DFT results

Sr₂FeZnO₆ (space group Fm3̄m, #225) / WC / density of states within about 0.2 eV of the Fermi level: 0.416 states/eV per atom / spin polarisation near the Fermi level: -85.81 % / largest spin moment on one atom: 2.346 μB
Ca₂IrO₄ (space group I4/mmm, #139) / r2SCAN meta-GGA (remark: doubtful: the cells may be in different spin or electronic states, so their differences needn't come from the stated change) / density of states within about 0.2 eV of the Fermi level: 0.487 states/eV per atom / shear modulus (Hill average): 56.58 GPa / Young's modulus (Hill average): 152.3 GPa / elastic constant C11: 260.6 GPa / elastic constant C12: 171.7 GPa
Ti₆CoNi (space group P6̄m2, #187) / LDA (VWN) / density of states within about 0.2 eV of the Fermi level: 1.456 states/eV per atom
Pb₂TiTaO₆ (space group P4/mmm, #123) / r2SCAN meta-GGA / density of states within about 0.2 eV of the Fermi level: 0.248 states/eV per atom / spin polarisation near the Fermi level: 55.75 % / largest spin moment on one atom: 0.610 μB
HfMo₂Mn (space group F4̄3m, #216) / DFT (PBEsol) / density of states within about 0.2 eV of the Fermi level: 0.752 states/eV per atom / mean Fermi velocity: 4.083 10⁵ m/s
ordered Sb₃Te₀.₅Se₁.₅ (space group Pm, #6), +3.6% biaxial strain in (100), no Poisson relaxation / SOGGA / density of states within about 0.2 eV of the Fermi level: 0.414 states/eV per atom / energy relative to the unstrained cell: 20.11 meV/atom / mean in-plane stress, positive in tension: 3.070 GPa
SrCaCu2O4 (space group I4/mmm) / TASK / density of states within about 0.2 eV of the Fermi level: 0.180 states/eV per atom
Zr₄C (space group Pm3̄m, #221) / r2SCAN meta-GGA / density of states within about 0.2 eV of the Fermi level: 1.167 states/eV per atom / shear modulus (Hill average): 58.13 GPa / Young's modulus (Hill average): 151.7 GPa / elastic constant C11: 201.3 GPa / elastic constant C12: 93.46 GPa / elastic constant C44: 61.13 GPa
fluorite-type PbO₂, at 3 gigapascals / rSCAN / density of states within about 0.2 eV of the Fermi level: 0.231 states/eV per atom / mean Fermi velocity: 2.151 10⁵ m/s
NbS₂ (space group R3̄m, #166) / HSE06+D3(BJ) / density of states within about 0.2 eV of the Fermi level: 0.463 states/eV per atom / mean Fermi velocity: 5.554 10⁵ m/s
Pb₂CdSSe₂ (space group I4mm, #107), (001) biaxial strain, ε = -1.6% / DFT-LDA / density of states within about 0.2 eV of the Fermi level: 0.069 states/eV per atom
LiCuAg₃Zn₄ (space group Imm2, #44) / GAM / density of states within about 0.2 eV of the Fermi level: 0.276 states/eV per atom